DFT results

With RPBE, we obtain for substitutional germanium in alpha-cobalt metal a local moment on the solute of -0.1 μB and a change in the total moment from the defect of -2.9 μB.